r2SCAN ΔSCF on r2SCAN+rVV10 geometries gives a surface O atom (bonded to 3 Ti; 3.1 Å below the surface's top heavy atom; one of 6 alike) of fluorinated rutile TiO2(110) surface (5.2 terminal F/nm², 5.2 bridging F/nm²) (remark: its lab check passed, but had no case like this; one of several forms of this termination; the surface is metastable, as it has a lower form) a core-level O 1s binding energy (from the vacuum level, calibrated to one measured line) of 537.84 eV, a core-level O 1s binding-energy shift (relative to the substrate's own line) of 0.76 eV, an initial-state part of the O 1s shift (relative to the substrate's own line) of 0.56 eV and a final-state (screening) part of the O 1s shift (relative to the substrate's own line) of 0.20 eV.

PBEsol ΔSCF on r2SCAN+rVV10 geometries predicts that a surface O atom (bonded to 3 Ir; 2.4 Å below the surface's top heavy atom; one of 6 alike) of bare IrO2(110) surface (remark: its lab check passed, but had no case like this; the thin slab distorts) has a core-level O 1s binding energy (from the Fermi level, calibrated to one measured line) of 530.17 eV and a core-level O 1s binding-energy shift (relative to the substrate's own line) of -0.43 eV.

r2SCAN ΔSCF on r2SCAN+rVV10 geometries gives an O atom (in C2H5O; bonded to C, and to 2 Hf of the surface) of reacted EtOH (split into C2H5O (on Hf) and H (on O)) on pristine monoclinic HfO2(001) (surface coverage 0.95 nm⁻²) (remark: its lab check passed, but had no case like this; the surface is metastable, as it has a lower form; other products may be lower) a core-level O 1s binding energy (from the vacuum level of the adsorbate-free surface, calibrated to one measured line) of 537.24 eV, a core-level O 1s binding-energy shift (relative to the substrate's own line) of 1.19 eV, an initial-state part of the O 1s shift (relative to the substrate's own line) of 0.57 eV and a final-state (screening) part of the O 1s shift (relative to the substrate's own line) of 0.62 eV.

r2SCAN ΔSCF on r2SCAN+rVV10 geometries predicts that a surface O atom (bonded to Si, and to C of the adsorbate; 0.4 Å below the adsorbate-free surface's top heavy atom) beside reacted CF2 (inserted into a surface Si-O bond) on SiO2 (amorphous, 4.1 surface OH per nm²) (surface coverage 0.69 nm⁻²) (remark: its lab check passed, but had no case like this; one small patch, and a learned potential made the glass; the surface is metastable, as it has a lower form; other products may be lower) has a core-level O 1s binding energy (from the vacuum level of the adsorbate-free surface, calibrated to one measured line) of 538.69 eV, a core-level O 1s binding-energy shift (relative to the substrate's own line) of 0.49 eV, an initial-state part of the O 1s shift (relative to the substrate's own line) of 0.26 eV and a final-state (screening) part of the O 1s shift (relative to the substrate's own line) of 0.23 eV.